DFT results

[MACE-MPA-0 (machine-learned potential)] L1₂-ordered AgPd3 (remark: without LO-TO splitting): highest zone-center phonon = 181 cm⁻¹
[PBEsol] cubic GaHfScZn in F-43m, cubic (remark: without LO-TO splitting): highest zone-center phonon = 235 cm⁻¹
[r2SCAN] cubic BaMoO6SrZn in F-43m, cubic (remark: without LO-TO splitting): highest zone-center phonon = 807 cm⁻¹
[HSE06+D3(BJ)] 2H-TaSe2 in P63/mmc, +3.38% shear strain between [1-100] and [0001] (remark: without LO-TO splitting): highest zone-center phonon = 286 cm⁻¹